Computed values

When Ca2Rb2H4ClF (I4/mmm) is calculated with DFT-r2SCAN, the average volume per atom is 20.3 A^3/atom.
We ran optB88-vdW on LiCdPTe4 (I-4) and found that its single-crystal elastic constant C13 is 17.90 GPa, its single-crystal elastic constant C33 is 26.21 GPa, its single-crystal elastic constant C44 is 11.88 GPa, its Poisson's ratio (Voigt–Reuss–Hill average) is 0.319, its longitudinal acoustic velocity (polycrystalline average) is 2.647 km s⁻¹ and its transverse wave speed cT in a polycrystalline solid is 1.365 km s⁻¹.
When L10 CuAu (P4/mmm) is calculated with TPSS, the near-Fermi-level density of states (DOS, window half-width ≈ 0.2 eV) is 0.300 states/eV per atom and the ⟨vF⟩ is 9.436 10⁵ m/s.
We ran SevenNet-l3i5 (machine-learned potential) on Zn3AgRh2 (Cmmm) and found that its bulk modulus K is 142 GPa.